{"formula": "RbK₂TaSe₄", "sg": "I4̄2m, No. 121", "xc": "N12", "hole effective mass (harmonic mean over directions) [m_0]": 1.420, "highest Γ-point phonon frequency of the simulation cell [cm^-1]": 270.9}
{"formula": "Rb₃YCl₆", "sg": "R3̄, No. 148", "xc": "r²SCAN+D3(BJ)-ATM", "remark": "doubtful", "hole effective mass (harmonic mean over directions) [m_0]": 4.880}
{"formula": "CsKPb₂O₃", "sg": "C2, No. 5", "xc": "DFT-HSE06", "hole effective mass (harmonic mean over directions) [m_0]": 0.381, "Hill shear modulus [GPa]": 10.41, "polycrystalline Young's modulus (Hill) [GPa]": 26.08, "highest Γ-point phonon frequency of the simulation cell [cm^-1]": 590.9, "mixing enthalpy with respect to I213 K₂Pb₂O₃ and I213 Cs₂Pb₂O₃ [meV/atom]": 14.35, "Poisson's ratio from the Hill-averaged bulk and shear moduli": 0.253}
{"formula": "CuInSiSe4", "sg": "I-4", "xc": "DFT (LDA)", "hole effective mass (harmonic mean over directions) [m_0]": 0.286}
{"formula": "Sr₂ZrTiN₄", "sg": "P4mm, No. 99", "xc": "WC", "hole effective mass (harmonic mean over directions) [m_0]": 0.499}
{"formula": "ordered AlSe₀.₅S₀.₅", "sg": "P2/m, No. 10", "xc": "DFT-PBEsol", "remark": "doubtful", "hole effective mass (harmonic mean over directions) [m_0]": 0.771}
{"formula": "Mg₂Si₂P₃As", "sg": "C2, No. 5", "xc": "DFT-PBEsol", "hole effective mass (harmonic mean over directions) [m_0]": 0.311, "Hill shear modulus [GPa]": 30.55, "polycrystalline Young's modulus (Hill) [GPa]": 80.30, "Poisson's ratio from the Hill-averaged bulk and shear moduli": 0.315, "polycrystalline P-wave velocity [km s⁻¹]": 6.523}
{"formula": "Mg3ScGaO6", "sg": "R3m", "xc": "DFT-r2SCAN", "hole effective mass (harmonic mean over directions) [m_0]": 1.315}
{"formula": "Cs2SnHgBr6", "sg": "R-3", "xc": "vdW-DF", "hole effective mass (harmonic mean over directions) [m_0]": 0.539}
{"formula": "KTlSe3", "sg": "Cmc21", "xc": "DFT-r2SCAN", "hole effective mass (harmonic mean over directions) [m_0]": 0.929}
{"formula": "SrHgF₄", "sg": "P4/mmm, No. 123", "xc": "AK13", "remark": "doubtful", "hole effective mass (harmonic mean over directions) [m_0]": 2.586}
{"formula": "K₂Ba₂GaBO₆", "sg": "Cm, No. 8", "xc": "DFT-r2SCAN", "remark": "doubtful", "hole effective mass (harmonic mean over directions) [m_0]": 5.129}
{"formula": "NaTaF₆", "sg": "Fm3̄m, No. 225", "xc": "DFT-r2SCAN", "remark": "doubtful", "hole effective mass (harmonic mean over directions) [m_0]": 5.536}
{"formula": "HgMg₃S₂Se₂", "sg": "Pmm2, No. 25", "xc": "DFT-PBEsol", "remark": "doubtful", "hole effective mass (harmonic mean over directions) [m_0]": 0.498}
{"formula": "K2Al2Se3S", "sg": "P1", "xc": "WC", "hole effective mass (harmonic mean over directions) [m_0]": 2.323, "mixing enthalpy with respect to C2 KAlS₂ and C2 KAlSe₂ [meV/atom]": 2.794}
{"formula": "BeZn₂CdTe₄", "sg": "P4̄2m, No. 111", "xc": "AM05", "hole effective mass (harmonic mean over directions) [m_0]": 0.225}
{"formula": "Sr₃GeO", "sg": "Imma, No. 74", "xc": "HISS", "hole effective mass (harmonic mean over directions) [m_0]": 0.135, "highest Γ-point phonon frequency of the simulation cell [cm^-1]": 359.2}
{"formula": "Zn3Sb6Se2S", "sg": "Cm", "xc": "r²SCAN+D3(BJ)", "hole effective mass (harmonic mean over directions) [m_0]": 0.192, "highest Γ-point phonon frequency of the simulation cell [cm^-1]": 320.2, "mixing enthalpy with respect to R3m ZnSb₂Se and R3m ZnSb₂S [meV/atom]": -1.256}
{"formula": "SnHgS2", "sg": "P3m1", "xc": "DFT-r2SCAN", "remark": "doubtful: the gap is so narrow that the bands may be inverted", "hole effective mass (harmonic mean over directions) [m_0]": 0.526}
{"formula": "LiN₃", "sg": "R3̄m, No. 166", "xc": "DFT (LDA)", "remark": "doubtful", "hole effective mass (harmonic mean over directions) [m_0]": 1.889}
{"formula": "K2ScH5", "sg": "P4/mmm", "xc": "BLYP", "hole effective mass (harmonic mean over directions) [m_0]": 2.754}
{"formula": "HfTiSi₂C₄", "sg": "P3m1, No. 156", "xc": "MS0", "hole effective mass (harmonic mean over directions) [m_0]": 1.762}
{"formula": "SrTe₃", "sg": "P4/mbm, No. 127", "xc": "DFT-PBEsol", "hole effective mass (harmonic mean over directions) [m_0]": 0.215, "Hill shear modulus [GPa]": 22.39, "polycrystalline Young's modulus (Hill) [GPa]": 56.43, "Poisson's ratio from the Hill-averaged bulk and shear moduli": 0.261, "polycrystalline P-wave velocity [km s⁻¹]": 3.317}
{"formula": "Li₃Sr₃P₂Sb", "sg": "P6̄2m, No. 189", "xc": "mBEEF", "hole effective mass (harmonic mean over directions) [m_0]": 0.335}
{"formula": "Pb₄Se₂STe", "sg": "Cm, No. 8", "xc": "DFT-r2SCAN", "remark": "doubtful", "hole effective mass (harmonic mean over directions) [m_0]": 0.152}
{"formula": "LaYPd₂O₅", "sg": "Pm, No. 6", "xc": "DFT-PBEsol", "remark": "doubtful", "hole effective mass (harmonic mean over directions) [m_0]": 4.518}
{"formula": "EuLa2O4I", "sg": "P4/mmm", "xc": "DFT-r2SCAN", "remark": "doubtful", "hole effective mass (harmonic mean over directions) [m_0]": 2.356}
{"formula": "CsLiMgS₂", "sg": "I4̄m2, No. 119", "xc": "TM", "hole effective mass (harmonic mean over directions) [m_0]": 1.593}
{"formula": "Ag₂ScInS₄", "sg": "I4̄, No. 82", "xc": "r²SCAN+rVV10", "hole effective mass (harmonic mean over directions) [m_0]": 2.041}
{"formula": "CsInI₂", "sg": "C2/c, No. 15", "xc": "DFT (LDA)", "remark": "doubtful: it relaxed to a cell whose proportions differ from the given one's by over 8%", "hole effective mass (harmonic mean over directions) [m_0]": 0.460}
{"formula": "HfGe₂Si₃N₈", "sg": "R3̄m, No. 166", "xc": "DFT-r2SCAN", "hole effective mass (harmonic mean over directions) [m_0]": 0.504}
{"formula": "ZnIn₄P₄Se", "sg": "R3m, No. 160", "xc": "DFT-r2SCAN", "hole effective mass (harmonic mean over directions) [m_0]": 0.213}